First-principles data

| crystal | space group | case | theory | remark | result |
|---|---|---|---|---|---|
| SnSi4Ge5 | I-4m2 | (001) in-plane biaxial strain of -2.4% | DFT (PBE) | - | energy difference ΔE with respect to the unstrained lattice 11.26 meV/atom; mean in-plane normal stress in the tension-positive convention -3.334 GPa |
| MoFeAl6 | C2/m | (100) in-plane biaxial strain of -1.2% | MACE-MPA-0 (machine-learned potential) | - | energy difference ΔE with respect to the unstrained lattice 3.907 meV/atom; mean in-plane normal stress in the tension-positive convention -3.836 GPa |
| BaSrNb2O6 | P4/mmm | -2.25% biaxial (001) strain at constant perpendicular cell length | DFT (PBE) | doubtful: it includes the strain energy of another functional's geometry | energy difference ΔE with respect to the unstrained lattice 53.70 meV/atom |
| SnSiO4 | Cmmm | +1% [100] uniaxial strain | DFT (PBE) | - | energy difference ΔE with respect to the unstrained lattice 1.081 meV/atom; σ_uniaxial (tensile > 0) 3.678 GPa |
| Cd2SeTe | P-4m2 | (001) in-plane biaxial strain of -0.8% | PBE+SOC | - | energy difference ΔE with respect to the unstrained lattice 0.502 meV/atom; mean in-plane normal stress in the tension-positive convention -0.308 GPa |
| Ga3AlO6 | Cm | +1% [010] uniaxial strain | GFN1-xTB (tight binding) | - | energy difference ΔE with respect to the unstrained lattice 0.463 meV/atom; σ_uniaxial (tensile > 0) 1.347 GPa |
| ideal β-cristobalite GeO2 | Fd-3m | +1% biaxial strain in the (110) plane | rigid-ion Morse (force field) | - | energy difference ΔE with respect to the unstrained lattice 2.233 meV/atom; mean in-plane normal stress in the tension-positive convention 1.731 GPa |
| tetragonal zirconia | - | (110) in-plane biaxial strain of -1.5% | DFT (PBE) | - | energy difference ΔE with respect to the unstrained lattice 6.590 meV/atom; mean in-plane normal stress in the tension-positive convention -5.953 GPa |
| SiGe | P63mc | +4.5% shear strain between [11-20] and [1-100] | Tersoff (force field) | - | energy difference ΔE with respect to the unstrained lattice 7.451 meV/atom; shearing stress 2.476 GPa |
| Cd3ZnTe2Se2 | Cmm2 | +1% biaxial (010) strain at constant perpendicular cell length | PET-OMat-S (machine-learned potential) | - | energy difference ΔE with respect to the unstrained lattice 1.795 meV/atom; mean in-plane normal stress in the tension-positive convention 0.893 GPa |
| Hg2STe | R3m | +1.5% uniaxial strain along [11-20] | SevenNet-0 (machine-learned potential) | - | energy difference ΔE with respect to the unstrained lattice 0.437 meV/atom; σ_uniaxial (tensile > 0) 0.287 GPa |
| praseodymium(III) oxide (Pr2O3) | P-3m1 | -1% [0001] uniaxial strain | SevenNet-0 (machine-learned potential) | - | energy difference ΔE with respect to the unstrained lattice 0.432 meV/atom; σ_uniaxial (tensile > 0) -0.885 GPa |
| ScIn2GaN4 | Cm | (001) in-plane biaxial strain of -1.5% | DFT (PBEsol) | - | energy difference ΔE with respect to the unstrained lattice 4.704 meV/atom; mean in-plane normal stress in the tension-positive convention -3.491 GPa |
| Sr2ScNbO6 | I4/m | +1.5% [100] uniaxial strain | r2SCAN meta-GGA | - | energy difference ΔE with respect to the unstrained lattice 1.875 meV/atom; σ_uniaxial (tensile > 0) 3.248 GPa |
| TiCrC2 | R-3m | -1.6% biaxial strain in the (0001) plane | PET-MAD-S 1.6 (machine-learned potential) | - | energy difference ΔE with respect to the unstrained lattice 8.080 meV/atom; mean in-plane normal stress in the tension-positive convention -8.947 GPa |
| In3AsSb2 | Imm2 | +2.25% biaxial (001) strain at constant perpendicular cell length | DFT (PBEsol) | - | energy difference ΔE with respect to the unstrained lattice 9.900 meV/atom; mean in-plane normal stress in the tension-positive convention 2.066 GPa |
| kesterite Cu2ZnSnSe4 | I-4 | +1% uniaxial strain along [110] | DFT (PBEsol) | - | energy difference ΔE with respect to the unstrained lattice 0.477 meV/atom; σ_uniaxial (tensile > 0) 0.708 GPa |
| Hf2SnGeO8 | Immm | +1.2% uniaxial strain along [100] | DFT (PBEsol) | - | energy difference ΔE with respect to the unstrained lattice 1.754 meV/atom; σ_uniaxial (tensile > 0) 4.169 GPa |
| B20 cobalt monosilicide | - | (001) in-plane biaxial strain of +0.5% | GFN1-xTB (tight binding) | - | energy difference ΔE with respect to the unstrained lattice 0.607 meV/atom; mean in-plane normal stress in the tension-positive convention 1.673 GPa |
| Cd4HgSe5 | P3m1 | (0001) in-plane biaxial strain of +1.2% | CHGNet 0.3.0 (machine-learned potential) | - | energy difference ΔE with respect to the unstrained lattice 1.464 meV/atom; mean in-plane normal stress in the tension-positive convention 0.633 GPa |
| HfTaMoSi6 | P2 | (100) in-plane biaxial strain of +3.6% | SevenNet-0 (machine-learned potential) | - | energy difference ΔE with respect to the unstrained lattice 26.99 meV/atom; mean in-plane normal stress in the tension-positive convention 7.658 GPa |
| rock-salt titanium nitride | - | -1.5% [001] uniaxial strain | PET-OMat-S (machine-learned potential) | - | energy difference ΔE with respect to the unstrained lattice 3.357 meV/atom; σ_uniaxial (tensile > 0) -7.622 GPa |
| Hf3TiAl2C2 | P3m1 | +1.5% biaxial (10-10) strain at constant perpendicular cell length | r2SCAN meta-GGA | doubtful | energy difference ΔE with respect to the unstrained lattice 7.796 meV/atom |
| CsBa2AsBr2 | P-6m2 | (0001) in-plane biaxial strain of -1.5% | DFT (PBEsol) | - | energy difference ΔE with respect to the unstrained lattice 2.781 meV/atom; mean in-plane normal stress in the tension-positive convention -0.728 GPa |
| InGaAl4N6 | Cm | (100) in-plane biaxial strain of +1.6% | DFT (PBEsol) | - | energy difference ΔE with respect to the unstrained lattice 5.894 meV/atom; mean in-plane normal stress in the tension-positive convention 5.231 GPa |
| CaZn2P2 | P-3m1 | +3% biaxial (10-10) strain at constant perpendicular cell length | MACE-MPA-0+D3(BJ) (machine-learned potential) | - | energy difference ΔE with respect to the unstrained lattice 17.45 meV/atom; mean in-plane normal stress in the tension-positive convention 4.628 GPa |
| ZrTi4N5 | R-3m | +1.6% biaxial strain in the (10-10) plane | GFN1-xTB (tight binding) | - | energy difference ΔE with respect to the unstrained lattice 6.582 meV/atom; mean in-plane normal stress in the tension-positive convention 6.428 GPa |
| VCrCl6 | - | two-dimensional structure, uniaxially strained in-plane by +1%, normal to a shortest lattice vector | DFT (PBEsol) | doubtful: the cells may differ in a second way, such as a distortion that only some of them made, so their differences needn't come from the stated change | energy difference ΔE with respect to the unstrained lattice -0.001 meV/atom; σ_2D (uniaxial, tensile positive) 0.394 N/m |
| metatelluric acid (H2TeO4) | P212121 | -2.25% biaxial (001) strain at constant perpendicular cell length | MACE-MPA-0+D3(BJ) (machine-learned potential) | - | energy difference ΔE with respect to the unstrained lattice 2.200 meV/atom; mean in-plane normal stress in the tension-positive convention -1.328 GPa |
| In3P2As | Pmm2 | -2% biaxial strain in the (001) plane | PET-OMat-S+D3(BJ) (machine-learned potential) | - | energy difference ΔE with respect to the unstrained lattice 5.293 meV/atom; mean in-plane normal stress in the tension-positive convention -1.637 GPa |
| germanium monosulfide (GeS) | R3m | (0001) in-plane biaxial strain of +1.5% | DFT-LDA | - | energy difference ΔE with respect to the unstrained lattice 3.220 meV/atom; mean in-plane normal stress in the tension-positive convention 1.850 GPa |
| C2Si3 | Cm | -3.6% [100] uniaxial strain | non-SCC DFTB (tight binding) | - | energy difference ΔE with respect to the unstrained lattice 7.812 meV/atom; σ_uniaxial (tensile > 0) -5.591 GPa |